Calculated properties

We ran PBEsol on Ni2AuAgIn2 (space group Amm2) and found that its ΔEf is -0.09 eV/atom.
We ran GAM on In6GaP7 (space group R3) and found that its ΔEf is -0.11 eV/atom.